Crystal	Space group	Case	Theory	Remark	Result
a-SiO2 with a surface OH coverage of 4.1 per nm²	-	reaction O-H* + Ru(tmm)(CO)3 → O-Ru(CO)3(tmm·H)* (Ru(tmm)(CO)3 = tricarbonyl(trimethylenemethane)ruthenium) at a full inhibitor layer of CF3COOH (bound by CF3COOH + OH* → C2O2F3* + H2O; 3.4 per nm²), less one molecule per cell,, 1.45 nm² slab cell, gas phase at 10 Pa	transition-state theory on HSE06-D3(BJ)//r²SCAN+rVV10	not checked against measurements; from a constrained structure, not a true saddle; one patch of a glass that a learned potential made; the slab has a lower form; with estimated vibrations	Arrhenius activation energy Ea with the adsorbed state as initial state, T = 250 °C 1.28 eV; log10(k/s⁻¹) from the adsorbed state at 250 °C -0.4; log10 of the rate constant of the reverse reaction in s⁻¹ at 250 °C 4.5; log10 of the gross forward rate per site in s⁻¹ at 250 °C, not corrected for the reverse reaction -9.1
pristine Ru(0001)	-	reaction AlMe2(OiPr) → AlMe(OiPr)* + Me* (AlMe2(OiPr) = isopropoxodimethylaluminium) at a full inhibitor layer of butanethiol (bound by BuSH → C4H9S* + ½ H2; 5.7 per nm²), less one molecule per cell,, 1.57 nm² slab cell, gas phase at 10 Pa	transition-state theory on rev-vdW-DF2//r²SCAN+rVV10	not checked against measurements; from a constrained structure, not a true saddle; the product can fall back, so it assumes a further step that takes 1 s; the top may be a constrained point on the way into the layer; with estimated vibrations	log10(net TOF / s⁻¹) at 150 °C, without competing reactions -2.6; log10(net TOF / s⁻¹) at 250 °C, without competing reactions -5.1; log10(net TOF / s⁻¹) at 350 °C, without competing reactions -6.7
amorphous InGaZnO4 of low density (5.53 g/cm³)	-	Ga atom (with a share of the trapped electrons; neighbours O at 1.89, 1.90 and 1.93 Å; nearest metal Zn at 2.42 Å; 3.73 Å from the defect) at interstitial H (charge -1; as a hydroxyl; nearest metals Zn at 2.4 Å, Zn at 2.6 Å, In at 2.8 Å, Zn at 3.2 Å and In at 3.3 Å)	HSE06 ΔSCF on r²SCAN geometries	not checked against measurements; a learned potential made the glass; metals trap two of the electrons, and in HSE06 such forms are almost never as stable as charge +1; without the cell's charged background, about 0.2 eV higher per unit of positive charge	Ga 2p core-level binding energy shift relative to the Ga average in the defect-free film -0.81 eV
free-standing (-111) slab of monoclinic (P21/c) HfO2 with 6 cation layers	-	Be-doped in the top cation layer, 1 Be on Hf sites and 1 oxygen vacancy per 44 Å², unpassivated	r²SCAN on r²SCAN+rVV10 geometries	the same calculation in r2SCAN+rVV10 missed its lab check	segregation energy from the film's middle (negative if favorable) -2.101 eV per Be
NH/m-HfO2(-111) adsorption system, fluorinated surface with 18.3 fluorine atoms/nm²	-	undissociated, 0.76 molecules/nm²	r²SCAN+rVV10	not checked against measurements; the surface is metastable, as it has a lower form; a bond of the surface opens	binding energy to the surface (negative if bound) -1.48 eV
a free-standing (111) film of 10 cation layers cut from monoclinic (P21/c) ZrO2	-	bare	PBEsol on r²SCAN+rVV10 geometries	not checked against measurements	γ_surf (mean of both faces) 1.28 J m⁻²; ΔE vs. bulk monoclinic (P21/c) 197.7 meV per cation; abs(E_vac(top face) − E_vac(bottom face)) 0.00 eV
bare (111)-oriented Cu2O surface	-	ordered monolayer of the carboxylic acid C3H6O2 (R-COOH → RCOO* + H*, R = ethyl, H* on a surface anion), 1-molecule cell, 3.23 molecules/nm²	rev-vdW-DF2	a non-stoichiometric surface may be more stable; protons moved, so the layer isn't quite the equation's product; includes a rearrangement of the surface	mean number of surface anchoring bonds 1 per molecule; adsorbate oxygen to surface copper bond length 1.87 angstrom
Li7Pb2	P-3m1	relaxed using the r2SCAN functional	PBEsol + Boltzmann transport with a constant mean free path	the same calculation in r2SCAN missed its lab check; so anisotropic that a polycrystal's value can lie far from the mean	normal Hall coefficient at 295 K (low field along a, negative for n-type conduction) 9.62 ×10⁻¹⁰ m³/C; 295 K low-field ordinary Hall coefficient (B along c, electrons negative, holes positive) 8.06 ×10⁻¹⁰ m³/C; ordinary ⟨RH⟩ (295 K, B → 0, orientation average) 9.10 ×10⁻¹⁰ m³/C